DFT results

When Hg₂STe (R3m) is calculated with PBE+D3, the N(E) within ~0.2 eV of EF is 0.068 states/eV per atom. When a (100) slab of Cu2Sb-type manganese aluminum germanide (P4/nmm) (9.6 Å film) is calculated with PBE, the N(E) within ~0.2 eV of EF is 0.544 states/eV per atom, the spin polarization P close to the Fermi level is -14.32 % and the maximum spin magnetic moment on a single atom is 2.607 Bohr magnetons.